r2SCAN gives Sr2Ga3 (space group Cmcm) a mass per unit volume of 4.59 g/cc, an energy above the convex hull of competing phases of 9 meV atom⁻¹, an atomisation energy per atom of 2.98 eV/atom and a density of states at the Fermi level of 0.50 per eV per atom. Experimentally, BeSe (F-43m) has a cohesive energy of 725 kJ/mol (heats of formation). Experimentally, BeSe (sphalerite, F-43m) has a density of 4.315 g/cm³. r2SCAN gives wurtzite beryllium selenide (space group No. 186) a mass per unit volume of 4.23 g/cc and an atomisation energy per atom of 4.10 eV/atom. r2SCAN+rVV10 gives LiSnP (space group P63mc) a mass per unit volume of 3.93 g/cc, an energy above the convex hull of competing phases of 53 meV atom⁻¹ and an atomisation energy per atom of 3.24 eV/atom. r2SCAN gives LaRhP (space group No. 109) a mass per unit volume of 7.32 g/cc, an energy above the convex hull of competing phases of -19 meV atom⁻¹ and a density of states at the Fermi level of 0.50 per eV per atom. r2SCAN+rVV10 gives Pd₅Se₈ (space group No. 216) a mass per unit volume of 6.84 g/cc, an energy above the convex hull of competing phases of 49 meV atom⁻¹, an atomisation energy per atom of 3.66 eV/atom and a density of states at the Fermi level of 0.33 per eV per atom. r2SCAN+rVV10 predicts that Cd₅OS₄ (space group No. 82) has a mass per unit volume of 5.13 g/cc, an energy above the convex hull of competing phases of 43 meV atom⁻¹ and an atomisation energy per atom of 3.01 eV/atom. As measured, LaAs (Fm-3m) has a cohesive energy of 1039 kJ/mol (heats of formation). r2SCAN+rVV10 predicts that rock-salt lanthanum monoarsenide (space group No. 225) has a mass per unit volume of 6.03 g/cc, an energy above the convex hull of competing phases of -270 meV atom⁻¹, an atomisation energy per atom of 5.48 eV/atom and a density of states at the Fermi level of 0.02 per eV per atom. r2SCAN predicts that NiIr3Si2 (space group P-4m2) has a mass per unit volume of 13.50 g/cc, an energy above the convex hull of competing phases of 34 meV atom⁻¹, an atomisation energy per atom of 6.43 eV/atom and a density of states at the Fermi level of 0.54 per eV per atom. r2SCAN+rVV10 predicts that HgZn2Se3 (space group Imm2) has a mass per unit volume of 6.45 g/cc, an energy above the convex hull of competing phases of 15 meV atom⁻¹ and an atomisation energy per atom of 2.66 eV/atom. r2SCAN gives LuB₂C₂ (space group No. 127) a mass per unit volume of 7.57 g/cc, an energy above the convex hull of competing phases of 30 meV atom⁻¹, an atomisation energy per atom of 6.87 eV/atom and a density of states at the Fermi level of 0.15 per eV per atom. Experimentally, Sr2GaSbO6 (tetragonal, I4/m) has a density of 6.22 g/cm³. r2SCAN gives Sr₂GaSbO₆ (space group No. 148) a mass per unit volume of 6.30 g/cc and an atomisation energy per atom of 5.07 eV/atom. r2SCAN predicts that LaZr₉O₂₀ (space group No. 1) has a mass per unit volume of 5.97 g/cc, an energy above the convex hull of competing phases of 80 meV atom⁻¹ and an atomisation energy per atom of 7.34 eV/atom. r2SCAN predicts that Ba₂LuSbO₆ (space group No. 225) has a mass per unit volume of 7.57 g/cc, an energy above the convex hull of competing phases of -120 meV atom⁻¹ and an atomisation energy per atom of 5.75 eV/atom. r2SCAN gives Ba₂Ir₃O₈ (space group No. 12) a mass per unit volume of 8.27 g/cc, an energy above the convex hull of competing phases of 41 meV atom⁻¹ and an atomisation energy per atom of 5.27 eV/atom. r2SCAN predicts that TlNi₃O₆ (space group No. 63) has a mass per unit volume of 6.02 g/cc and an atomisation energy per atom of 4.28 eV/atom. HSE06 predicts that Tb2Ti2O5S2 (space group I4/mmm) has a mass per unit volume of 5.70 g/cc and an energy above the convex hull of competing phases of -45 meV atom⁻¹. r2SCAN+rVV10 predicts that SrIn₂As₂ (space group No. 194) has a mass per unit volume of 5.52 g/cc, an energy above the convex hull of competing phases of -61 meV atom⁻¹ and an atomisation energy per atom of 3.47 eV/atom. r2SCAN predicts that SrPbGeO₅ (space group No. 15) has a mass per unit volume of 6.46 g/cc, an energy above the convex hull of competing phases of -15 meV atom⁻¹ and an atomisation energy per atom of 4.79 eV/atom. r2SCAN gives TiNiP₂ (space group No. 62) a mass per unit volume of 5.29 g/cc, an energy above the convex hull of competing phases of 60 meV atom⁻¹, an atomisation energy per atom of 4.89 eV/atom and a density of states at the Fermi level of 0.42 per eV per atom. In the lab, LiGdMo2O8 (scheelite, I41/a) shows a density of 5.25 g/cm³ (single crystal, X-ray). r2SCAN+U gives lithium gadolinium double molybdate (space group No. 13) a mass per unit volume of 5.45 g/cc and an energy above the convex hull of competing phases of 17 meV atom⁻¹. r2SCAN predicts that Sc₂SiTe (space group No. 166) has a mass per unit volume of 4.40 g/cc, an energy above the convex hull of competing phases of 45 meV atom⁻¹, an atomisation energy per atom of 4.82 eV/atom and a density of states at the Fermi level of 0.15 per eV per atom. r2SCAN gives Hf₂PdSb₃ (space group No. 115) a mass per unit volume of 10.38 g/cc, an energy above the convex hull of competing phases of 91 meV atom⁻¹, an atomisation energy per atom of 4.61 eV/atom and a density of states at the Fermi level of 0.45 per eV per atom. r2SCAN gives Bi₂Sn₂Te₅ (space group No. 164) a mass per unit volume of 6.88 g/cc, an energy above the convex hull of competing phases of 2 meV atom⁻¹ and an atomisation energy per atom of 2.76 eV/atom. r2SCAN gives BaW4O12 (space group Im-3m) a mass per unit volume of 7.68 g/cc, an energy above the convex hull of competing phases of 50 meV atom⁻¹, an atomisation energy per atom of 6.45 eV/atom and a density of states at the Fermi level of 0.16 per eV per atom. r2SCAN gives Cu₂Te₃ (space group No. 51) a mass per unit volume of 6.76 g/cc, an energy above the convex hull of competing phases of 86 meV atom⁻¹, an atomisation energy per atom of 2.91 eV/atom and a density of states at the Fermi level of 0.62 per eV per atom. r2SCAN+rVV10 gives ordered Mg₀.₅Zn₀.₅S (space group No. 115) a mass per unit volume of 3.06 g/cc, an energy above the convex hull of competing phases of 46 meV atom⁻¹ and an atomisation energy per atom of 3.70 eV/atom. r2SCAN+D4 predicts that GaSiTe (space group No. 166) has a mass per unit volume of 4.67 g/cc and an energy above the convex hull of competing phases of 26 meV atom⁻¹. In experiments on CaHBr (P4/nmm), the density is 3.41 g/cm³ (PbFCl type). optB86b-vdW gives matlockite-type calcium hydride bromide a mass per unit volume of 3.49 g/cc and an energy above the convex hull of competing phases of -41 meV atom⁻¹. In experiments on Sm (R-3m), the density is 7.52 g/cm³ (α, rhombohedral). r2SCAN gives alpha-Sm (space group R-3m) a mass per unit volume of 7.25 g/cc and a density of states at the Fermi level of 1.07 per eV per atom. r2SCAN predicts that MoSi2-type FeAl2 (space group I4/mmm) has a mass per unit volume of 4.81 g/cc, an energy above the convex hull of competing phases of -21 meV atom⁻¹, an atomisation energy per atom of 4.21 eV/atom and a density of states at the Fermi level of 0.01 per eV per atom. r2SCAN predicts that KBa₂LaF₈ (space group No. 139) has a mass per unit volume of 4.51 g/cc, an energy above the convex hull of competing phases of 10 meV atom⁻¹ and an atomisation energy per atom of 5.40 eV/atom. r2SCAN gives Na₄Tl (space group No. 87) a mass per unit volume of 3.24 g/cc, an energy above the convex hull of competing phases of 4 meV atom⁻¹, an atomisation energy per atom of 1.36 eV/atom and a density of states at the Fermi level of 0.43 per eV per atom.